First-principles data

According to rVV10, monoclinic As4Te4SeS (P2/m) has a modulus of rigidity (Hill average) of 22.37 GPa, an aggregate Young's modulus Y (VRH) of 56.05 GPa, a Poisson's ratio (Voigt–Reuss–Hill average) of 0.253, a longitudinal acoustic velocity (polycrystalline average) of 3.479 km/s and a transverse acoustic velocity v_T in polycrystalline form of 2.001 km/s.
According to LDA, rhombohedral In3Al2P2Sb3 (R3m) has a modulus of rigidity (Hill average) of 27.83 GPa, an aggregate Young's modulus Y (VRH) of 71.83 GPa, an elastic tensor component C11 of 96.26 GPa, an elastic tensor component C12 of 39.52 GPa, an elastic tensor component C13 of 32.93 GPa and an elastic tensor component C33 of 112.2 GPa.
At the PET-OMat-S (machine-learned potential) level, Hf2Zr3Cu (P4/mmm) shows a modulus of rigidity (Hill average) of 41.12 GPa, an aggregate Young's modulus Y (VRH) of 107.7 GPa, an elastic tensor component C11 of 153.6 GPa, an elastic tensor component C12 of 55.81 GPa, an elastic tensor component C13 of 76.01 GPa and an elastic tensor component C33 of 123.4 GPa.
According to MACE-MPA-0 (machine-learned potential), monoclinic ScAl2In3Se6 (Cm) has a modulus of rigidity (Hill average) of 16.68 GPa, an aggregate Young's modulus Y (VRH) of 43.65 GPa, a maximum zone-centre vibrational frequency of the computational cell of 279.9 cm-1, an E_mix (ref. ScInSe2 and AlInSe2, both R3m) of 19.39 meV/atom, a Poisson's ratio (Voigt–Reuss–Hill average) of 0.308 and a longitudinal acoustic velocity (polycrystalline average) of 3.432 km/s.
According to SevenNet-l3i5 (machine-learned potential), cubic Zr6InSi (Pm-3) has a modulus of rigidity (Hill average) of 37.71 GPa, an aggregate Young's modulus Y (VRH) of 101.2 GPa, an elastic tensor component C11 of 181.2 GPa, an elastic tensor component C12 of 69.76 GPa, an elastic tensor component C44 of 28.90 GPa and a Poisson's ratio (Voigt–Reuss–Hill average) of 0.342.
According to SevenNet-0 (machine-learned potential), trigonal Pb2BO3Br (P321) has a modulus of rigidity (Hill average) of 11.03 GPa, an aggregate Young's modulus Y (VRH) of 29.24 GPa, an elastic tensor component C11 of 62.08 GPa, an elastic tensor component C12 of 36.68 GPa, an elastic tensor component C13 of 11.79 GPa and an elastic tensor component C33 of 32.21 GPa.
At the LDA level, tetragonal CaSnTe2 (P4/mmm) shows a modulus of rigidity (Hill average) of 26.51 GPa, an aggregate Young's modulus Y (VRH) of 67.49 GPa, an elastic tensor component C11 of 86.36 GPa, an elastic tensor component C12 of 50.99 GPa and an elastic tensor component C13 of 9.75 GPa.
According to PET-OMAD-S (machine-learned potential), rhombohedral Hg2Zn3S4Se (R3m) has a modulus of rigidity (Hill average) of 23.10 GPa, an aggregate Young's modulus Y (VRH) of 61.90 GPa, an elastic tensor component C11 of 92.47 GPa, an elastic tensor component C12 of 49.89 GPa, an elastic tensor component C13 of 43.97 GPa and an elastic tensor component C33 of 123.4 GPa.
According to PET-OMat-S (machine-learned potential), tetragonal AuFe2Zn (P4/mmm) has a modulus of rigidity (Hill average) of 49.73 GPa, an aggregate Young's modulus Y (VRH) of 132.6 GPa, an elastic tensor component C11 of 167.1 GPa, an elastic tensor component C12 of 119.1 GPa, an elastic tensor component C13 of 115.6 GPa and an elastic tensor component C33 of 160.8 GPa.
At the MEAM (force field) level, tetragonal CoNi5 (P4/mmm) shows a modulus of rigidity (Hill average) of 94.12 GPa, an aggregate Young's modulus Y (VRH) of 243.2 GPa, an elastic tensor component C11 of 342.6 GPa, an elastic tensor component C12 of 87.13 GPa, an elastic tensor component C13 of 155.1 GPa and an elastic tensor component C33 of 271.4 GPa.
At the PET-MAD-S 1.6 (machine-learned potential) level, tetragonal InTiGa2 (P4/mmm) shows a modulus of rigidity (Hill average) of 29.09 GPa, an aggregate Young's modulus Y (VRH) of 78.20 GPa, an elastic tensor component C11 of 130.0 GPa, an elastic tensor component C12 of 67.80 GPa, an elastic tensor component C13 of 58.63 GPa and an elastic tensor component C33 of 123.8 GPa.
At the PET-OMat-S (machine-learned potential) level, cubic NiSiGe (F-43m) shows a modulus of rigidity (Hill average) of 29.97 GPa, an aggregate Young's modulus Y (VRH) of 83.54 GPa, an elastic tensor component C11 of 174.6 GPa, an elastic tensor component C12 of 109.5 GPa, an elastic tensor component C44 of 28.33 GPa and a Poisson's ratio (Voigt–Reuss–Hill average) of 0.394.